Task: estimate the GGA-PBEsol result for Z-phase CrNbN.
Answer: G 175 GPa and modulus of elasticity 441 GPa

Q: What does r2SCAN+rVV10 give for AlNbMoO₆ (space group Cmmm)?
A: The G is 121 GPa and the modulus of elasticity is 313 GPa.

Task: estimate the r²SCAN result for Sr₃Ir₈Ge₇Si (space group P4mm).
Answer: G 51 GPa and modulus of elasticity 131 GPa

Task: estimate the r²SCAN result for GdMg₁₁FeSi₁₁O₃₆ (space group Pm).
Answer: G 105 GPa and modulus of elasticity 270 GPa

Task: estimate the r2SCAN+rVV10 result for As2S7 (space group Imm2).
Answer: G 11 GPa and modulus of elasticity 27 GPa

Q: What does r2SCAN+rVV10 give for ZnHfTe (space group P4/nmm)?
A: The G is 36 GPa and the modulus of elasticity is 95 GPa.

Q: What does r²SCAN give for ZnWN2 (space group P63mc)?
A: The G is 133 GPa and the modulus of elasticity is 343 GPa.

Task: estimate the r²SCAN result for Sc₄TeS₅ (space group C2).
Answer: G 35 GPa and modulus of elasticity 91 GPa

Q: What does r2SCAN+rVV10 give for MgIn₂Se₄ (space group Fd-3m)?
A: The G is 21 GPa and the modulus of elasticity is 57 GPa.

Q: What does r²SCAN give for Ag₇MgAl₇RuF₃₂ (space group P1)?
A: The G is 34 GPa and the modulus of elasticity is 88 GPa.

Q: What does r2SCAN+rVV10 give for MgSe (space group P6₃/mmc)?
A: The G is 18 GPa and the modulus of elasticity is 48 GPa.

Task: estimate the r²SCAN result for Au₄AlS₂ (space group P-3).
Answer: G 20 GPa and modulus of elasticity 57 GPa

Task: estimate the r²SCAN result for MnMoO4 (space group Cmcm).
Answer: G 34 GPa and modulus of elasticity 85 GPa

Task: estimate the r²SCAN result for La₂WO₆ (space group C2/c).
Answer: G 49 GPa and modulus of elasticity 128 GPa

Task: estimate the r²SCAN result for CuMnS2 (space group I-42d).
Answer: G 17 GPa and modulus of elasticity 48 GPa

Q: What does r²SCAN give for ZrW₄Cu (space group P4/nmm)?
A: The G is 103 GPa and the modulus of elasticity is 269 GPa.

Task: estimate the r²SCAN result for AgF₃ (space group C2/c).
Answer: G 12 GPa and modulus of elasticity 30 GPa

Task: estimate the r2SCAN+rVV10 result for LiAl₅Sb₄Te₂ (space group Cm).
Answer: G 25 GPa and modulus of elasticity 63 GPa

Task: estimate the r²SCAN result for MgHfZr₄N₆ (space group C2/m).
Answer: G 172 GPa and modulus of elasticity 419 GPa

Q: What does r²SCAN give for mullite-type Bi₂Ga₄O₉?
A: The G is 57 GPa and the modulus of elasticity is 145 GPa.

Task: estimate the r²SCAN result for LaPbGe (space group Cmcm).
Answer: G 28 GPa and modulus of elasticity 73 GPa

Q: What does r2SCAN+rVV10 give for LiInSe₂ (space group P-4m2)?
A: The G is 15 GPa and the modulus of elasticity is 41 GPa.

Q: What does r²SCAN give for Ra₅BiSc₂O₇ (space group P4/mmm)?
A: The G is 36 GPa and the modulus of elasticity is 91 GPa.

Q: What does r²SCAN give for GdMnHf16(CN2)9N18 (space group P3)?
A: The G is 33 GPa and the modulus of elasticity is 92 GPa.

Task: estimate the r²SCAN result for Li₂WO₄·H₂O (space group P2₁).
Answer: G 15 GPa and modulus of elasticity 37 GPa

Q: What does r²SCAN give for ZrOs₂Si₂ (space group I4/mmm)?
A: The G is 93 GPa and the modulus of elasticity is 244 GPa.

Q: What does r²SCAN give for KTa₁₁B₄Bi₂ (space group Pmmm)?
A: The G is 73 GPa and the modulus of elasticity is 186 GPa.

Task: estimate the r²SCAN result for Ba₂NiGe₂ (space group P-1).
Answer: G 16 GPa and modulus of elasticity 41 GPa

Task: estimate the r2SCAN+rVV10 result for GeSi₃ (space group R-3m).
Answer: G 66 GPa and modulus of elasticity 159 GPa

Task: estimate the r²SCAN result for SrHfGeO5 (space group C2/c).
Answer: G 49 GPa and modulus of elasticity 129 GPa

Q: What does r2SCAN+rVV10 give for CdAl4As2S4 (space group C222)?
A: The G is 28 GPa and the modulus of elasticity is 72 GPa.

Task: estimate the r2SCAN+rVV10 result for Mg3CdTe4 (space group P63/mmc).
Answer: G 19 GPa and modulus of elasticity 51 GPa